DFT results

## PbSSe in Pmn2_1
DFT-HSE06 results
remark: doubtful: the cell and its end members may not have kept one structure
energy of mixing from PbSe2 and PbS2 in the Pnnm structure: 10.08 meV/atom